{"formula": "chalcopyrite cadmium germanium diarsenide", "case": "substitutional Ga on the Cd site, 25% Ga substitution", "xc": "mBJ", "calculated HOMO-LUMO gap [eV]": 0.000}
{"formula": "WMoS4", "sg": "C2/m", "case": "sheet, 1 layer", "xc": "vdW-DF-cx", "valence band maximum below the vacuum level [eV]": 6.0}
{"formula": "orthorhombic Cr1 P2 V1", "sg": "No. 44", "case": "(0 1 0)-oriented surface, t_film = 6.3 Å", "xc": "GGA-PBE", "remark": "doubtful", "E_surf [J/m^2]": 2.5}
{"formula": "monoclinic S4 Sn1 V1", "sg": "No. 10", "case": "2D form, 2 monolayers", "xc": "PBE+D3(BJ)", "total magnetic moment per atom [Bohr magnetons per atom]": 0.1}
{"formula": "trigonal HfTe2 (hafnium(IV) telluride)", "sg": "No. 164", "case": "neutral vacant Hf site, hafnium-rich, 27 atoms/cell", "xc": "GGA-PBE", "remark": "doubtful: it includes the strain energy of another functional's geometry", "defect formation energy [eV]": 3.8}
{"formula": "trigonal ordered Ge0.875Si0.125", "sg": "No. 156", "case": "neutral vacant Ge site (site 2 of 7), 32-atom simulation cell", "xc": "DFT-LDA", "remark": "doubtful", "net spin magnetization integrated over the cell [μB]": 0.000}
{"formula": "Zr4S5O3", "sg": "Pm", "xc": "r²SCAN", "direction-averaged hole mass m_h (harmonic mean) [m_0]": 0.687}
{"formula": "L12 Cu3Au", "sg": "Pm-3m", "case": "neutral H interstitial, 32-atom cell", "xc": "r²SCAN", "average DOS within approximately ±0.4 eV of the Fermi level [states/eV per atom]": 0.275}
{"formula": "tetragonal Ba1 Hf2 O6 Sr1", "sg": "No. 121", "xc": "BLYP", "remark": "doubtful", "direction-averaged hole mass m_h (harmonic mean) [m_0]": 2.293}
{"formula": "Hf2ZrTiO8", "sg": "C222", "xc": "GGA-PBEsol", "a-axis lattice constant [angstrom]": 5.557, "lattice constant b [angstrom]": 10.35, "lattice constant c [angstrom]": 5.566}
{"formula": "trigonal C1 Ge1 Si4", "sg": "No. 156", "case": "substitutional As on the Ge site, 1/4 substitution", "xc": "DFT-LDA", "average DOS within approximately ±0.4 eV of the Fermi level [states/eV per atom]": 0.126}
{"formula": "monoclinic Hg2 Mg2 Te5 Zn1", "sg": "No. 8", "case": "(0 1 0)-oriented surface, t_film = 4.5 Å", "xc": "WC", "valence band maximum below the vacuum level [eV]": 5.4}
{"formula": "rhombohedral B1 Ga1 P2", "sg": "No. 160", "xc": "GGA-PBEsol", "a-axis lattice constant [angstrom]": 3.509, "lattice constant c [angstrom]": 17.58}
{"formula": "cubic CaCl2 (calcium dichloride)", "sg": "No. 225", "case": "(1 1 0)-oriented surface, t_film = 4.7 Å", "xc": "GGA-PBEsol", "calculated VBM–CBM gap [eV]": 4.8, "experimental value": "bulk CaCl2 (Pnnm): band gap = 10.5 eV (single crystal, XPS and quantum yield)"}
{"formula": "trigonal Se (elemental selenium)", "sg": "No. 152", "case": "neutral interstitial Cu, 27-atom simulation cell", "xc": "GGA-PBEsol", "maximum host-atom displacement [angstrom]": 0.447}
{"formula": "hexagonal Se1 Te1 W1", "sg": "No. 186", "case": "2D form, 1-layer-thick film", "xc": "HSE06@PBE", "remark": "doubtful", "electron affinity (EA) [eV]": 3.6}
{"formula": "tetragonal rutile vanadium(IV) oxide", "case": "(1 0 0)-oriented surface, t_film = 11.5 Å", "xc": "GGA-PBE", "average DOS within approximately ±0.2 eV of the Fermi level [states/eV per atom]": 0.458, "spin polarisation near the Fermi level [%]": 97.96, "largest on-site spin moment [μB]": 1.278}
{"formula": "rhombohedral As1 Cd2 Cl1", "sg": "No. 160", "case": "(11-20)-oriented surface, t_film = 8.8 Å", "xc": "HSE", "valence band maximum below the vacuum level [eV]": 5.6}
{"formula": "Ga4C", "sg": "R-3m", "xc": "GGA-PBE", "average DOS within approximately ±0.4 eV of the Fermi level [states/eV per atom]": 0.287}
{"formula": "willemite-II trisilicon tetranitride", "case": "neutral N self-interstitial, 28-atom simulation cell", "xc": "GGA-PBEsol", "calculated maximum bandgap in the neighbourhood of the Fermi energy [eV]": 2.026, "calculated HOMO-LUMO gap [eV]": 0.105, "experimental value": "undoped Si3N4 (c (cubic), Fd-3m): band gap = 4.8 eV"}
{"formula": "tetragonal Ce1 Co1 Fe1 P2", "sg": "No. 119", "case": "(1 0 0)-oriented surface, t_film = 3.7 Å", "xc": "GGA-PBE", "remark": "doubtful", "average nearest-neighbor distance [angstrom]": 2.247, "z_max − z_min of the slab's atomic positions [angstrom]": 4.558, "minimum interatomic distance [angstrom]": 2.126}
{"formula": "TiSeS", "sg": "P-3m1", "xc": "PBE+D3(BJ)", "average DOS within approximately ±0.4 eV of the Fermi level [states/eV per atom]": 0.285}
{"formula": "hexagonal yttrium(III) oxide", "sg": "No. 164", "case": "(11-20)-oriented surface, t_film = 7.3 Å", "xc": "GGA-PBE", "valence band maximum below the vacuum level [eV]": 4.3}
{"formula": "cubic K1 Pb3", "sg": "No. 221", "xc": "GGA-PBEsol", "V/N [A^3/atom]": 31}
{"formula": "tetragonal Ag2 Na1 S4 Sb1", "sg": "No. 121", "xc": "DFT-LDA", "V/N [A^3/atom]": 24}
{"formula": "InAlAs2", "sg": "R3m", "case": "Zn substituting for In, under -1.2% of biaxial strain in the (0001) plane ({111} on the underlying cubic axes), 1 in 7", "xc": "GGA-PBEsol", "remark": "doubtful: it includes the strain energy of another functional's geometry", "ΔE_sub [eV]": 0.5}
{"formula": "trigonal ordered Mg0.5Zn0.5Se", "sg": "No. 156", "case": "(11-20)-oriented surface, t_film = 8.3 Å", "xc": "GGA-PBE", "average nearest-neighbor distance [angstrom]": 2.463, "z_max − z_min of the slab's atomic positions [angstrom]": 6.724, "minimum interatomic distance [angstrom]": 2.394}
{"formula": "orthorhombic platinum monosilicide", "sg": "No. 62", "case": "(0 0 1)-oriented surface, t_film = 5.9 Å", "xc": "RPBE", "average DOS within approximately ±0.2 eV of the Fermi level [states/eV per atom]": 0.514}
{"formula": "orthorhombic W2C (tungsten hemicarbide)", "sg": "No. 60", "case": "(0 1 0)-oriented surface, t_film = 6.0 Å", "xc": "GGA-PBEsol", "work function Φ [eV]": 4.5, "experimental value": "W2C (phase not stated): work function = 4.58 eV (thermionic emission)"}
{"formula": "tetragonal zirconium oxide sulfide", "sg": "No. 129", "case": "(1 0 0)-oriented surface, t_film = 7.2 Å", "xc": "HSE06@PBE", "calculated VBM–CBM gap [eV]": 3.0}
{"formula": "trigonal Hf1 Mo1 N2", "sg": "No. 143", "case": "neutral vacant Mo site (3-fold site), 36-atom supercell, elemental reference states", "xc": "GGA-PBEsol", "defect formation energy [eV]": 4.0}
{"formula": "MgIn2", "case": "(010) film, about 9 Å thick ({001} on the underlying tetragonal axes), with Cd for the outermost In", "xc": "GGA-PBEsol", "average nearest-neighbor distance [angstrom]": 3.097, "height difference Δz between the highest and lowest atoms [angstrom]": 6.399, "nearest-neighbour separation between a substitutional atom and the host film [angstrom]": 3.076}